| formula | method | surface energy (E_surf) [J/m^2] | clearing threshold in Δμ [eV] | distance from a phase boundary [eV] |
|---|---|---|---|---|
| P incorporated in Si(001) at ε = −3.2% under Sb exposure with Δμ(Sb) = −0.55 eV | r²SCAN | 0.968 | -0.975 | 0.42 |